Simulation summary

DD-RSH-CAM predicts that Cs2ZrBr5Cl [I4mm] has a computed bandgap of 5.60 eV.

PBEsol gives IrCe2Ge [P2_1/m, no. 11] a computed bandgap of 0.00 eV.

r²SCAN-L predicts that Mo3Ti4 [C2/m, no. 12] ((100) biaxial strain, ε = +3%) has a computed bandgap of 0.00 eV.

vdW-DF-C09 gives PtTaSe2Te2 [P-3m1, no. 164] a computed bandgap of 0.00 eV.